Simulation summary

MgScO2Cl (P2/m) by r2SCAN+U => V/N 13.7 Å^3/atom
Na3YCu2Se4 (P21/m) by hybrid DFT (HSE06) => V/N 21.8 Å^3/atom
LiThSi (I4/mmm) by DFT (r2SCAN) => magnetic moment 0.14 μB/atom
W3Se4Br4 (P3m1) by r2SCAN+rVV10 => V/N 23.7 Å^3/atom